First-principles data

amorphous 1:1:2 indium-gallium-zinc oxide, Ga atom (bonded to 4 O at 1.81 to 1.87 Å), defect-free, quenched sample 1 / LAK on r²SCAN geometries (remark: such values missed their lab check; a learned potential made the glass) / ⁷¹Ga NMR quadrupolar coupling parameter C_Q: -10.3 MHz
amorphous InGaZnO4, Zn atom (bonded to 5 O; to 4 O without the defect; 2.48 Å from the defect) at interstitial H (charge -1; as a hydroxyl; nearest metals Zn at 2.3 Å, Zn at 2.5 Å, Ga at 2.6 Å, Zn at 2.6 Å and Ga at 2.7 Å) / DFT-r2SCAN (remark: not checked against measurements; a learned potential made the glass; metals trap two of the electrons, and in HSE06 such forms are almost never as stable as charge +1; without the cell's charged background, about 0.2 eV higher per unit of positive charge; with the core hole its sign may differ) / Zn 1s BE shift (initial state only) vs. mean Zn BE of the defect-free film: -0.10 eV / Zn 1s binding energy shift in the initial-state approximation, relative to the same atom without the defect: -0.36 eV